DFT results

HCO adsorbed on Ir(211) precovered with hexafluoroacetylacetonate at 1.6 per nm², 1.82 nm² cell, hfac: hexafluoroacetylacetonate / r2SCAN+rVV10//rev-vdW-DF2 (remark: the same calculation in rev-vdW-DF2 missed its lab check on clean surfaces) / formation energy referenced to gas-phase CH₄, H₂O and H₂: 0.70 eV